{"compound": "a free-standing (101) film of 6 cation layers cut from tetragonal (P42/nmc) ZrO2", "system": "indexed on a 3.6 × 3.6 × 5.2 Å cell, with 2 H2O taken up on each face, doped with 1 Ti for Zr per 45 Å² cell, dopants in the middle layers", "method": "PBEsol on r2SCAN+rVV10 geometries", "remark": "not checked against measurements; sensitive to the arrangement of H", "abs. change in face-to-face E_vac offset (doped vs. undoped) [eV]": 0.02}